DFT results

At the hybrid DFT (HSE06) level, RbNaZnSe₂ in I-4m2, #119 shows a computed bandgap of 2.3 eV.